Computed values

compound & system & method & remark & result \\
\hline
a-SiO2 (4.1 OH/nm²) & C atom (in C3H8ClOSi; bonded to 2 H and 2 C) of the adsorbed product of the step O-Si(nPr)Cl2* + H2O → O-Si(nPr)Cl(OH)* + HCl (earlier: Si(nPr)Cl3 binds at O-H and loses Cl as HCl), surface concentration Γ = 0.69 nm⁻² & r2SCAN+rVV10 & one small patch, and a learned potential made the glass; the surface is metastable, as it has a lower form; the product may have lower forms & bonded C–H distance 1.09 Å; shortest C–C bond length 1.52 Å; longest C–C bond 1.54 Å; height z (z = 0 at the top heavy atom of the adsorbate-free surface) 1.4 Å \\
bare alpha-Al2O3 (0001) & C atom (in C2H5Al; bonded to 3 H and C) of reacted AlEt3 (split into C2H5Al (on O) and 2 × C2H5 (on Al)), surface concentration Γ = 0.73 nm⁻² & r2SCAN+rVV10 & other products may be lower & bonded C–H distance 1.09 Å; bond distance R(C–C) 1.54 Å; height z (z = 0 at the top heavy atom of the adsorbate-free surface) 3.0 Å \\
a-HfO2 (6.7 OH/nm²) & C atom (bonded to H and 2 N; C-N 1.33 to 1.34 Å) of intact adsorbed 1,2,4-triazole, surface concentration Γ = 0.84 nm⁻² & r2SCAN+rVV10 & one small patch, and a learned potential made the glass & bonded C–H distance 1.08 Å; height z (z = 0 at the top heavy atom of the adsorbate-free surface) -0.6 Å \\
bare (100)-oriented silicon surface with asymmetric dimers in a primitive (2×2) pattern & C atom (in CH3Zn; bonded to 3 H and Zn) of reacted ZnMe2 (split into CH3Zn (on Si) and CH3 (on Si)), surface concentration Γ = 0.85 nm⁻² & r2SCAN+rVV10 & other products may be lower & bonded C–H distance 1.09 Å; bonded C–Zn distance 1.92 Å; height z (z = 0 at the top heavy atom of the adsorbate-free surface) 3.6 Å \\
bare Mo(110) & C atom (in C4H10AlO; bonded to H, O and 2 C) of reacted AlMe2(OiPr) (split into C4H10AlO (on Mo) and CH3 (on Mo)), coverage 0.89 per nm² & r2SCAN+rVV10 & other products may be lower & bonded C–H distance 1.10 Å; bonded C–O distance 1.46 Å; bond distance R(C–C) 1.51 Å; height z (z = 0 at the top heavy atom of the adsorbate-free surface) 3.1 Å \\
bare Ru(0001) & C atom (in C2H6Pt; bonded to 3 H and Pt; one of 2 alike) of reacted Pt(MeCp)Me3 (split into C2H6Pt (on Ru), C6H7 (on Ru) and CH3 (on Ru)), coverage 0.99 per nm² & r2SCAN+rVV10 & other products may be lower & bonded C–H distance 1.09 Å; bonded C–Pt distance 2.05 Å; height z (z = 0 at the top heavy atom of the adsorbate-free surface) 3.8 Å \\